Computed values

Within r2SCAN+rVV10, monoclinic Bi$_{2}$Y$_{5}$ in C2/c is found to have a total spin magnetic moment with spin-orbit coupling of 2.71 μB per formula unit.